KCaSnNbO6 (F-43m, No. 216) by DFT (PBEsol) (remark: doubtful) → mean electron effective mass 1.54 electron masses